amorphous InGaZnO4 of low density (5.53 g/cm³), Zn atom (bonded to 3 O at 1.87 to 2.04 Å), defect-free, quenched sample 8 / r2SCAN with semicore states (remark: such values missed their lab check; a learned potential made the glass; the sign means little, as η is near 1) / ⁶⁷Zn NMR quadrupolar coupling parameter C_Q: 48.0 MHz